Simulation summary

Calculations on FeSi-type PtAl with r2SCAN yield a N(E) within ~0.2 eV of E<sub>F</sub> of 0.153 states/eV per atom.